Simulation summary

We ran r²SCAN+rVV10 with HSE06 band edges on the Mg_i defect in ordered Mg0.5Zn0.5Se [R3m] (remark: further charges may be stable) and found that its unpaired electrons (charge +2) is 0.00 and its unpaired electrons (charge +1) is 1.
We ran r²SCAN+rVV10 with HSE06 band edges on stibioclaudetite (AsO3Sb) and found that its p type limit above valence band is 0.93 eV.